compound & system & functional & remark & result \\
\hline
CH$_3$Cl/MoSi$_2$(10$\bar{1}$1) (hexagonal phase, Si termination) & - & rev-vdW-DF2 & this method missed its lab check on binding energies & harmonic free energy of adsorption at 10 Pa and 200 °C 0.66 eV; harmonic free energy of adsorption at 10 Pa and 300 °C 0.86 eV; harmonic free energy of adsorption at 10 Pa and 400 °C 1.05 eV \\
an N dangling bond (backed by three Ga) near the interface of SiO2 on the polar faces of GaN & 1.0 Å into the GaN from interface 2, the N face, (000-1), of GaN against SiO2, total charge 0, reaction: N• + H2 → N-H + H & RPBE & one path at one site in one model; the products have a lower arrangement; not checked against measurements & reverse energy barrier 0.74 eV \\
wurtzite GaN with Lu on 41.7% of the cation sites & stress-free, one quasi-random Ga28Lu20N48 cell, uniform polarization reversal through the layered hexagonal structure & r²SCAN+rVV10 & - & transition-state volume per cation 25.78 Å3; transition-state c/a ratio 1.308; calculated E$_g$ (at the transition state) 1.48 eV \\
water-induced Ga–N bond scission in aqueous Ga(OH)$_2$(H$_2$O)-NH$_2$ (a molecular model of GaN) & neat H₂O, hydrolytic route, 3 added explicit H₂O & PBE0-D3(BJ)/SMD//B3LYP-D4 & this method missed its lab check; the metal has fewer neighbors than in many solids, so may react far more easily than its film; the metal may hold too few waters; ωB97M-V's barriers on metals are below measured ones & activation free energy at 25 °C (largest rise from the reactants or any earlier minimum) 46.0 kJ mol⁻¹; log10 of the reaction rate per bond in 1/s from the Eyring equation for pure water at 25 °C 4.7 \\
gaseous P(OEt)2 & name: diethoxophosphorus & binary-encounter-Bethe (BEB) theory on Hartree-Fock orbitals with an ωB97M-V threshold & not checked against measurements & electron-impact TICS at 8 eV 0.117 Å²; electron-impact TICS at 10 eV 0.430 Å²; electron-impact TICS at 12 eV 0.764 Å²; electron-impact TICS at 15 eV 1.82 Å²; electron-impact TICS at 20 eV 5.01 Å²; electron-impact TICS at 30 eV 10.3 Å² \\
isolated neutral Br–Hf atom pair & lowest-energy electronic state found & scalar-relativistic r²SCAN & - & ΔE from the lowest to the next-lowest electronic configuration found at R = 0.4 Å 0.65 eV; ΔE from the lowest to the next-lowest electronic configuration found at R = 0.45 Å 0.10 eV; ΔE from the lowest to the next-lowest electronic configuration found at R = 0.5 Å 0.27 eV; ΔE from the lowest to the next-lowest electronic configuration found at R = 1 Å 0.04 eV; ΔE from the lowest to the next-lowest electronic configuration found at R = 1.2 Å 0.85 eV; ΔE from the lowest to the next-lowest electronic configuration found at R = 1.3 Å 0.37 eV \\
reduced-density amorphous InGaZnO$_4$ (ρ = 5.24 g cm⁻³) & In atom (neighbours O at 2.14, 2.15, 2.20, 2.20, 2.35 and 2.59 Å; nearest metal Ga at 3.00 Å; 5.25 Å from the defect) at an O vacancy (charge +1; the missing O was bonded to 2 Ga and 1 Zn; nearest metals Ga at 1.7 Å, Ga at 1.8 Å, Zn at 3.3 Å, Ga at 3.9 Å and In at 3.9 Å) & DFT-r2SCAN & not checked against measurements; a learned potential made the glass; this method's Ga and In couplings were 30 to 70% too small in two measured radicals; the isotropic part lacks core polarization; this form is never the stable one in HSE06 & a$_{iso}$(¹¹⁵In) 43.0 MHz; principal hyperfine parameter A$_{ii}$ of ¹¹⁵In (smallest in magnitude) 41.5 MHz; principal hyperfine parameter A$_{ii}$ of ¹¹⁵In (second largest in magnitude) 41.7 MHz; ¹¹⁵In hyperfine coupling tensor principal component (largest in magnitude) 45.8 MHz \\
adsorbed CH3C5H4 layer on iridium (211) & supercell area of 1.09 nm² & rev-vdW-DF2 & not checked against measurements; a forced packing, past saturation & average formation energy per adsorbed species at 3.7 per square nanometre, relative to CH$_4$ and H$_2$ in the gas phase 4.75 eV \\